DD-r2SCANH with spin-orbit coupling gives BaCaO₆Zr₂ (No. 44) a calculated Eg of 6.22 eV.